Computed values

Task: estimate the GGA-PBE result for NbFe6Ge6 [P6/mmm, hexagonal] (+3% shear deformation between [1-100] and [0001]).
Answer: magnetic moment 0.91 μB/atom

When unstrained PbSe (Fm-3m) is measured, the zone-centre TO phonon is 44 cm⁻¹ (300 K).
Task: estimate the r²SCAN result for rock-salt lead selenide [Fm-3m, cubic] (biaxially strained by -1% in the (001) plane) (remark: without LO-TO splitting).
Answer: highest zone-center phonon 47 cm-1